Simulation summary

HgMnAl4Se8 (F-43m) / DFT (PBE) (remark: not the ground state) / formation energy -0.73 eV per atom
Pb3ZrHf2O9 (Pmm2, orthorhombic) / r²SCAN+rVV10 / formation energy -2.79 eV per atom
W2MoReSe8 (Pmm2, orthorhombic) / rev-vdW-DF2 / formation energy -0.47 eV per atom
Au4CuAl5 (P-6m2, hexagonal) / DFT (PBEsol) / formation energy -0.21 eV per atom
W2NbReS8 (P3m1, trigonal) / DFT (PBEsol) (remark: doubtful: it includes the strain energy of another functional's geometry) / formation energy -0.89 eV per atom
rhombohedral perovskite BiAlO3 / DFT (PBEsol) / formation energy -2.17 eV per atom
CuAu-I ordered InGaAs2 (P-4m2) / rSCAN / formation energy -0.40 eV per atom
ordered W0.5Mo0.5Se2 (P21/m, monoclinic) / PBE+D3(BJ) / formation energy -0.51 eV per atom